Simulation summary

We ran r²SCAN on Ba2MoSnAs4 [P21/c] and found that its density is 5.54 g/cc, its formation energy with respect to competing phases is 60 meV per atom, its cohesion energy is 3.83 eV/atom and its density of states at the Fermi level is 0.20 per eV per atom.